Task: estimate the LAK on r²SCAN geometries result for an In atom (neighbours O at 2.10, 2.13, 2.17, 2.20 and 2.28 Å; nearest metal Zn at 3.08 Å; 5.01 Å from the defect) at an O vacancy (charge +1; the missing O was bonded to 2 In and 1 Ga; nearest metals In at 1.7 Å, Ga at 1.9 Å, In at 2.3 Å, Ga at 3.7 Å and Ga at 3.7 Å) in amorphous-phase InGaZnO<sub>4</sub> (remark: a learned potential made the glass; this form is never the stable one in HSE06).
Answer: atomic s spin population ρ<sub>s</sub> in the PAW sphere 0.002 electrons, on-site p spin magnetisation within the PAW radius 0.001 electrons and net spin of d character in the atom's projector augmented-wave sphere 0.001 electrons

Task: estimate the r2SCAN meta-GGA result for a Ga atom (neighbours O at 1.81, 1.83 and 1.90 Å; nearest metal Ga at 2.88 Å; 1.77 Å from the defect) with the most spin in its sphere at an O vacancy (charge +1; the missing O was bonded to 1 In and 2 Ga; nearest metals Ga at 1.8 Å, Ga at 1.9 Å, In at 2.3 Å, In at 3.5 Å and Ga at 3.6 Å) in amorphous ternary oxide containing indium and gallium in a mole ratio of 1 to 1 (remark: a learned potential made the glass; this form is never the stable one in HSE06).
Answer: atomic s spin population ρ<sub>s</sub> in the PAW sphere 0.057 electrons, on-site p spin magnetisation within the PAW radius 0.081 electrons and net spin of d character in the atom's projector augmented-wave sphere 0.012 electrons

Task: estimate the LAK on r²SCAN geometries result for an In atom (neighbours O at 2.03, 2.05, 2.10 and 2.10 Å; nearest metal Zn at 3.08 Å; 2.24 Å from the defect) at an O vacancy (charge +1; the missing O was bonded to 3 In; nearest metals In at 2.1 Å, In at 2.2 Å, In at 2.3 Å, Ga at 3.0 Å and Ga at 3.4 Å) in amorphous phase of In-Ga-Zn-O with 3:2:1 cation stoichiometry (remark: a learned potential made the glass; it may ionize in a larger cell; this form is never the stable one in HSE06).
Answer: atomic s spin population ρ<sub>s</sub> in the PAW sphere 0.008 electrons, on-site p spin magnetisation within the PAW radius 0.006 electrons and net spin of d character in the atom's projector augmented-wave sphere 0.006 electrons

Q: What does r2SCAN meta-GGA give for an O atom (neighbours Ga at 1.81 Å (which has 5 O), Ga at 1.89 Å (3 O), Ga at 2.09 Å (5 O); 3.28 Å from the defect) at an O vacancy holding one H (charge 0; as H on metal; the missing O was bonded to 3 Ga; nearest metals Ga at 1.9 Å, Ga at 1.9 Å, Ga at 2.0 Å, Ga at 3.1 Å and Ga at 3.6 Å) in amorphous ternary oxide containing indium and gallium in a mole ratio of 1 to 5 (remark: a learned potential made the glass; this form is never the stable one in HSE06)?
A: The atomic s spin population ρ<sub>s</sub> in the PAW sphere is 0.003 electrons and the on-site p spin magnetisation within the PAW radius is 0.046 electrons.